First-principles data

* RbVBr3 (#185): r2SCAN+U+rVV10 hole mass (in the ab plane) 16 m_e, hole mass (along c) 4.6 m_e
* Rb2LaPuSe4 (#10): r2SCAN+rVV10 hole mass (along a) 7.8 m_e, hole mass (along b) 11 m_e
* Ac3NpO7 (#63): r2SCAN hole mass (along c) 4.1 m_e, hole mass (along b) 5.9 m_e, hole mass (along a) 8.4 m_e
* RbNa2SbBr6 (#146): r2SCAN+rVV10 hole mass (in the ab plane) 9.1 m_e, hole mass (along c) 13 m_e
* C23H12OS2 (#5): r2SCAN+rVV10 hole mass (along b) 7.7 m_e, hole mass (along c) 10 m_e
* ErP3O9 (#9): r2SCAN hole mass (at 8° from c) 4.6 m_e, hole mass (at 8° from the normal to the bc plane) 7.5 m_e, hole mass (along b) 21 m_e
* PrSc3(BO3)4 (C2/c): r2SCAN hole mass (along b) 1.9 m_e, hole mass (at 7° from a) 3.6 m_e, hole mass (at 7° from the normal to the ab plane) 10 m_e
* Li2CeCuCl8 (P-1): r2SCAN+rVV10 hole mass (at 2° from c) 8.2 m_e, hole mass (at 15° from [1−10]) 27 m_e
* Ra2MgP2 (#36): r2SCAN+rVV10 hole mass (along a) 0.36 m_e, hole mass (along c) 1.6 m_e, hole mass (along b) 1.7 m_e
* Cu3SbSe3 (Pnma): r2SCAN hole mass (along b) 0.32 m_e, hole mass (along c) 1.1 m_e, hole mass (along a) 1.4 m_e
* ordered Ba1.5Ca0.5Sn (#72): r2SCAN hole mass (along a) 0.33 m_e, hole mass (along c) 0.44 m_e, hole mass (along b) 1.2 m_e
* C14H16 (#2): r2SCAN+rVV10 hole mass (at 10° from [01−1]) 8.5 m_e, hole mass (at 10° from [011]) 24 m_e, hole mass (at 7° from a) 34 m_e